Computed values

formula	space group	system	functional	result
W2Mo2Co	P1	-	BEEF-vdW	electronic density of states near the Fermi level (within about 0.4 eV) 0.946 states/eV per atom; spin polarization near the Fermi level -9.82 %; maximum site-projected spin moment 1.430 μB
A15 Mo3Ir	-	-	PBEsol	electronic density of states near the Fermi level (within about 0.4 eV) 1.077 states/eV per atom
HfTi5N5	C2/m	hafnium-site zirconium, 1/4 substitution	HSE06	electronic density of states near the Fermi level (within about 0.4 eV) 0.365 states/eV per atom
Sc3Zn9Al2	C2/m	neutral Zn vacancy (5-fold site), 28-atom cell	vdW-DF2	electronic density of states near the Fermi level (within about 0.4 eV) 0.547 states/eV per atom